DFT-r2SCAN run on ScCdSn (#65) finished: CIE L* = 82, redness (a*) = -1, CIELAB b* = 3, CIE 1976 a,b chroma = 3
DFT-r2SCAN run on La3Ag2Au (#65) finished: DOS at EF = 0.76 per eV per atom
DFT-r2SCAN run on Ba3Zn2In2Sn4 (#164) finished: n(Ba 5p) per atom summed over filled states = 6.0, occupied Ba 5p band centre relative to EF = -14.09 eV, n(Zn 3d) per atom summed over filled states = 10, occupied Zn 3d band centre relative to EF = -7.55 eV, n(In 5s) per atom summed over filled states = 1.1, occupied In 5s band centre relative to EF = -6.01 eV
DFT-r2SCAN run on YCu2Al (#225) finished: atomic volume = 16.6 Å³ per atom